First-principles data

1. reaction Cu(acac)2(g) + SiH(CH3)3(g) → Cu(s) + Si(CH3)3(OC(CH3)(CHC(CH3)(O)))(g) + Hacac(g), Hacac: acetylacetone (enol), acac: acetylacetonate: ωB97M(2) with measured sublimation enthalpies (remark: the same calculation in ωB97M-V missed its lab check) heat of reaction at 298 K (ΔH) -1.39 eV
2. reaction Ru(hfac)2(CO)2(g) + 7/9 (CH3)3CNH2(g) → Ru(s) + 4 CF3CHO(g) + 13/9 CH3CCH(g) + 7/9 HCN(g) + 2 CO(g), hfac: hexafluoroacetylacetonate: ωB97M-V with measured sublimation enthalpies (remark: this method missed its lab check) heat of reaction at 298 K (ΔH) 7.14 eV
3. reaction Ni(dmap)2(g) → Ni(s) + Hdmap(g) + CH3N(CH3)CH2C(CH3)O(g), Hdmap: 1-dimethylamino-2-propanol, dmap: 1-dimethylamino-2-propoxide: ωB97M(2) with measured sublimation enthalpies (remark: the same calculation in ωB97M-V missed its lab check) heat of reaction at 298 K (ΔH) 0.88 eV
4. the reaction MoCp2Cl2(g) + SiH4(g) → Mo(s) + 2 CpH(g) + SiCl2(g) + H2(g): ωB97M-V with measured sublimation enthalpies (remark: this method missed its lab check) heat of reaction at 298 K (ΔH) 0.30 eV
5. reaction Rh(acac)3(g) + 15/16 Si2H6(g) → Rh(s) + 15/8 SiH3OC(CH3)(CHC(CH3)(O))(g) + 9/8 CHCOH(g) + 1.406 C2H4(g) + 9/16 CO2(g), acac: acetylacetonate: ωB97M-V with measured sublimation enthalpies (remark: this method missed its lab check) heat of reaction at 298 K (ΔH) 2.30 eV
6. reaction Co(EtCp)2(g) + 5 HCHO(g) → Co(s) + 2 cyclo[C(CHCH3)CHCHCHCH](g) + 5 CO(g) + 6 H2(g): ωB97M(2) with measured sublimation enthalpies (remark: the same calculation in ωB97M-V missed its lab check) heat of reaction at 298 K (ΔH) 3.34 eV
7. reaction Ir(hfac)(CO)2(g) + 9/7 (CH3)3CNH2(g) → Ir(s) + 24/7 C2H2(g) + 9/7 HCN(g) + 4 CO(g) + 1/2 H2(g) + 6 HF(g), hfac: hexafluoroacetylacetonate: ωB97M-V with measured sublimation enthalpies (remark: this method missed its lab check) heat of reaction at 298 K (ΔH) 10.29 eV
8. reaction RuCp2(g) + 15/4 Al(CH3)3(g) → RuAl(s) + 11/4 AlCp(g) + 15/2 CH4(g): CCSD(T) with measured sublimation enthalpies and rev-vdW-DF2's formation energy of the solid heat of reaction at 298 K (ΔH) -1.34 eV